| Crystal | Case | Functional | Remark | Quadrupole coupling C_Q of ¹¹⁵In [MHz] | Field-gradient asymmetry η |
|---|---|---|---|---|---|
| a-InGaZnO$_{4}$ cooled at a rate of 270 × 10¹² K/s | In atom (bonded to 6 O; 3.48 Å from the defect) at interstitial H (charge +1; as a hydroxyl; nearest metals Zn at 2.6 Å, Ga at 2.7 Å, In at 2.7 Å, Zn at 2.7 Å and Zn at 2.8 Å) | r²SCAN | such values missed their lab check, which had only other elements; a learned potential made the glass | 156 | 0.18 |